Computed values

Formula & Symmetry & System & Method & Remark & Bulk modulus [GPa] \\
\hline
ZnCd3In2P2N8 & P1 & - & DFT-PBEsol & - & 156 \\
Ga2SSe2 & Imm2 & - & DFT-PBEsol & - & 33 \\
GaNiPtHf & P-6m2 & - & PET-OMat-S (machine-learned potential) & - & 166 \\
In2BNP2 & Cm & - & PET-MAD-S 1.6 (machine-learned potential) & - & 103 \\
AgLaMg2 & F-43m & - & DFT-PBEsol & - & 51 \\
CSi7 & Pmm2 & - & DFT-PBEsol & - & 106 \\
NiCo3Cr & Cm & - & MEAM (force field) & - & 195 \\
La2SeSHF & P-6m2 & 2/2 superlattice & DFT-PBEsol & - & 87 \\
InCuAg2 & P4/mmm & - & DFT-PBEsol & - & 112 \\
ordered K0.75Rb0.25I & Cmmm & - & PET-MAD-S 1.6+D3(BJ) (machine-learned potential) & - & 12 \\
ordered Hg0.4Zn0.6S & R3m & - & DFT-PBEsol & - & 69 \\
InBa2Si3 & Cm & - & DFT-PBEsol & - & 38 \\
Au3ZnY2Mg2 & I4mm & - & PET-MAD-S 1.6 (machine-learned potential) & - & 70 \\
Co4TiGe3 & I4/mmm & - & DFT-r2SCAN & doubtful & 184 \\
YSc5N6 & Pmmm & - & DFT-r2SCAN & - & 203 \\
Al2Ga2In3Sb7 & I-4m2 & - & DFT-PBEsol & - & 47 \\